Compound, Symmetry, Case, Theory, Remark, Result
Co₃Mn₂Si, P6₃/mmc, in the Ti₂Co₃Si lattice, rMS-RPBEl, -, net magnetic moment μ 1.93 μ_B/atom
Sn6AlGaN2, Amm2, -, MS1, doubtful: it includes the strain energy of another functional's geometry, E_form 0.38 eV atom⁻¹
Al₆Zr₃HfSc₂, Imm2, "Imm2 ordered phase, 67% dissimilar pairs", HSE, -, calculated bandgap energy 0.00 eV
GaAl2B2As5, R3m, -, r2SCAN+D3(BJ), -, hole effective mass (harmonic mean over directions) 0.233 m0
Sc₂SnTe₄, I4̄m2, -, r2SCAN+rVV10, doubtful, hole effective mass (harmonic mean over directions) 0.425 m0
C22H14N2O2S, C2/c, -0.8% biaxial strain in the (100) plane, r2SCAN+D3(BJ), doubtful, hole effective mass (harmonic mean over directions) 7.725 m0
CdSiS, P3m1, -, rev-vdW-DF2, -, mean atomic volume 22.2 Å³ per atom
Sc₃LaSe₆, Imm2, -, GGA-PBEsol, -, mean atomic volume 24.9 Å³ per atom
Hf2IrAl5, C2/m, -, PET-OMat-S (machine-learned potential), without LO-TO splitting, highest Γ-point phonon frequency 363 cm⁻¹
Al₆CoCu₄Fe, Amm2, -, GGA-PBEsol, -, mean atomic volume 12.3 Å³ per atom
MoV₂Se₈, Cmm2, -, HSE, -, calculated bandgap energy 0.00 eV
AuPtMo, Cmmm, -, EAM (force field), without LO-TO splitting, highest Γ-point phonon frequency 179 cm⁻¹
SrPdGa, P-62m, -, AM05, -, "near-Fermi-level density of states (DOS, window half-width ≈ 0.2 eV) 0.542 states/eV per atom"
GaCuBeSe₃, Cm, "Cm ordered phase, 57% dissimilar pairs", PET-OMat-S+D3(BJ) (machine-learned potential), -, E_form -0.49 eV atom⁻¹
SnTe₂, Pa3̄, under biaxial strain of +1.5% in the (111) plane, GGA-PBEsol, doubtful, "near-Fermi-level density of states (DOS, window half-width ≈ 0.4 eV) 0.552 states/eV per atom"
C₄H₁₂Br₄FeP, F4̄3m, under biaxial strain of +1% in the (001) plane, HSE06+D3, -, "largest local spin magnetic moment μ_spin 3.950 Bohr magnetons; strain energy 0.044 meV per atom; average in-plane normal stress (+ tensile, − compressive) 0.134 GPa"
Ag₂SrSe₂, C2/c, -, GGA-PBEsol, doubtful: it relaxed to a cell whose proportions differ from the given one's by over 8%; without LO-TO splitting, highest Γ-point phonon frequency 198 cm⁻¹
MnCo7, Fm-3m, +2% biaxial strain in the (001) plane, SevenNet-l3i5 (machine-learned potential), -, mean atomic volume 10.5 Å³ per atom
IrTaGe, P4̄2m, -, GAM, -, mean atomic volume 18.5 Å³ per atom
RuCo3GeSi3, R3, "-3% biaxial strain in the (0001) plane, other dimensions held", GGA-PBEsol, -, net magnetic moment μ 0.10 μ_B/atom
Cd₆Zn₄SeSTe₈, P1, under biaxial strain of -1% in the (001) plane, PBEsol+D3, -, calculated smallest valence-to-conduction band gap at the same k-point 0.748 eV
Ni₇Hf, P6̄m2, under +3.6% shear between [11̄00] and [0001], GGA-PBEsol, -, calculated bandgap energy 0.00 eV
Bi₄Sb₂Te₉, Cm, -, PET-OMat-S+D3(BJ) (machine-learned potential), -, lowest zone-center optical phonon frequency (negative if imaginary) 32.87 cm⁻¹
NaTe₃, C2/m, -, GGA-PBEsol, -, mean bond length between the Na site and its 9 nearest neighbours 3.531 angstrom